Simulation summary

PBEsol run on FePtPdMn (No. 119) (remark: not the ground state) finished: theoretical energy band gap = 0.00 eV
PBE0 run on calcium scandate (No. 62), +1.5% strain applied along the [010] axis finished: theoretical energy band gap = 5.96 eV
PET-MAD-S 1.6 (machine-learned potential) run on In2GaN3 (No. 71) finished: formation energy = 0.03 eV atom⁻¹
r2SCAN run on lead iron tantalate (No. 123), -3.6% (110) biaxial strain (remark: not the ground state) finished: volume per atom = 12.3 Å^3/atom
PBEsol run on Mn3CoNi4 (P4/mmm), -1.5% biaxial strain in the (001) plane finished: D(E) averaged from about 0.2 eV below to about 0.2 eV above E_F = 1.375 states/eV per atom, degree of spin polarisation around E_F = 7.80 %, maximum atom-resolved spin moment = 1.713 μ_B, average in-plane normal stress (+ tensile, − compressive) = -4.210 GPa
RPA@r²SCAN run on CaTlO3 (Pm-3m) finished: formation energy = -1.15 eV atom⁻¹
HSE06 run on chalcopyrite copper gallium sulfide (No. 122), -2.4% (110) biaxial strain finished: lattice parameter along the a axis = 5.346 Å, unit-cell parameter c = 10.28 Å, mass per unit volume = 4.466 g/cc, average nearest-neighbor distance = 2.272 Å, minimum first-shell coordination distance d_min of S = 2.266 Å, maximum distance from S to its first-shell neighbors = 2.309 Å [observed: unstrained CuGaS2 (chalcopyrite, I-42d): a = 5.35 Å (300 K); unstrained CuGaS2 (gallite, I-42d): density = 4.35 g/cm³ (calculated from X-ray cell)]
HISS run on Ta4Sb2AsP (P-3m1) (remark: doubtful: it relaxed to a cell whose proportions differ from the given one's by over 8%) finished: D(E) averaged from about 0.2 eV below to about 0.2 eV above E_F = 0.104 states/eV per atom
PET-OMat-S (machine-learned potential) run on Ti2TaVN2 (P4mm), -1% biaxial strain in the (100) plane finished: strain energy = 2.528 meV per atom, average in-plane normal stress (+ tensile, − compressive) = -3.189 GPa
r2SCAN run on Fe3Ir3Co8 (Cmmm), +3% uniaxial strain along [010] finished: theoretical energy band gap = 0.00 eV
rev-vdW-DF2 run on tantalum disulfide (No. 42), cell parameters taken from TaSe2 finished: D(E) averaged from about 0.2 eV below to about 0.2 eV above E_F = 0.898 states/eV per atom, mean Fermi velocity ⟨v_F⟩ = 2.199 10⁵ m/s
PBEsol run on Ni3AuCu2Sn2 (No. 38), +2% strain applied along the [001] axis finished: D(E) averaged from about 0.2 eV below to about 0.2 eV above E_F = 0.555 states/eV per atom, strain energy = 1.680 meV per atom, uniaxial stress (+ tensile, − compressive) = 2.134 GPa
vdW-DF2 run on Sc3RhGaAl2SnGe (Pm) finished: D(E) averaged from about 0.4 eV below to about 0.4 eV above E_F = 0.389 states/eV per atom
PBEsol run on AgLaPt2Al2 (No. 164) finished: D(E) averaged from about 0.2 eV below to about 0.2 eV above E_F = 0.518 states/eV per atom
r2SCAN run on Ag3AsO3 (R3c), +0.75% biaxial strain in the (0001) plane finished: theoretical minimum direct band gap = 2.377 eV
PBEsol run on Li3GaH6 (No. 12) finished: CBM effective mass = 0.46 m_0
r2SCAN run on Hg2MgTe3 (No. 139) finished: volume per atom = 27.9 Å^3/atom
PBEsol+DMFT run on Hf2CoAl3 (No. 65) finished: maximum PM-phase persistent d-shell moment = 0.482 μ_B, max. d-shell μ_inst = 1.519 μ_B, quasi-particle mass in units of the bare band mass = 1.359
r²SCAN+rVV10 run on MgTiFe4 (No. 216), +0.5% strain applied along the [111] axis (remark: doubtful) finished: total magnetic moment per atom = 1.24 μB/atom
rev-vdW-DF2 run on Nb2MoTe6 (No. 12) (remark: doubtful) finished: D(E) averaged from about 0.2 eV below to about 0.2 eV above E_F = 0.359 states/eV per atom
PET-OMat-S (machine-learned potential) run on Hf2Ir2Co2InSi (No. 115) finished: frequency of the lowest Γ-point optical mode (negative values denote imaginary frequencies) = 56.30 cm-1
PBEsol+D3(BJ) run on NaClF (No. 139), -0.8% (110) biaxial strain finished: hole effective mass m_h* harmonically averaged over directions = 1.759 m_0
BEEF-vdW run on Mo2Ti3Hf2N7 (R3m) (remark: doubtful: it includes the strain energy of another functional's geometry) finished: formation energy = -1.19 eV atom⁻¹
rVV10 run on C6H3F5O3Se (No. 2), under 1 GPa (remark: without LO-TO splitting) finished: highest Γ-point phonon frequency = 3234 cm-1